Simulation summary

When the Bi(Te) defect (next to 4 Y) in orthorhombic SrY2Te4 (space group Cmcm) (1 in 16) is calculated with r²SCAN+rVV10, the calculated widest gap near the Fermi level is 0.265 eV and the calculated gap between filled and empty levels is 0.265 eV.

When the (11-20) surface of InGa4AsSb4 (space group R3m) (6.5 Å film) is calculated with PBEsol, the electron affinity is 4.66 eV.

When trigonal SrMg2F6 (space group P-31m) is calculated with PET-MAD-S 1.6+D3(BJ) (machine-learned potential), the energy of formation is -4.00 eV per atom.

We ran BLYP on the N(O) defect in tetragonal BiSeO (space group I4/mmm) (1 in 10) (remark: doubtful: the moment doesn't fit the electron count, so bands are partly filled on this k-mesh) and found that its net spin moment of the cell is 0.776 μB and its largest spin moment on one atom is 0.103 μB.

When the (100) surface of NpPd2Ge2 (space group I4/mmm) (8.2 Å film) is calculated with LDA, the surface energy is 1.66 J/m².

We ran r²SCAN+D3(BJ)-ATM on the Hg(Au) defect in tetragonal V2MoAu (space group P4/mmm) (1 in 8) and found that its substitution energy is 0.62 eV.

We ran HSE06 on monoclinic RhPt2Al4 (space group C2/m) and found that its volume is 15.0 Å³ per atom.

We ran HSE06 on a (0001) film of Ru2IrO6 (about 8 Å thick ({111} on the underlying cubic axes), with S for the outermost O) and found that its work function is 5.43 eV.

We ran PBEsol on the V(Pt)^{0} defect (site 2 of 4) in tetragonal Y2TaPt9 (space group P4/mmm) (24-atom cell) and found that its density of states within about 0.4 eV of the Fermi level is 0.373 states/eV per atom.

When the P(O) defect (site 2 of 2) in triclinic TlC4O2F2 (space group P-1) (12.5% P) is calculated with MS-PBEl, the net spin moment of the cell is 1 μB and the largest spin moment on one atom is 0.305 μB.

We ran r²SCAN+D3(BJ) on Sb6S4Te5 (space group C2/m) and found that its mean electron mass is 0.22 electron masses.

We ran WC on the (010) surface of Mn2Fe2Co (space group Fmmm) (7.9 Å film) (remark: doubtful: it includes the strain energy of another functional's geometry) and found that its surface energy is 3.03 J/m².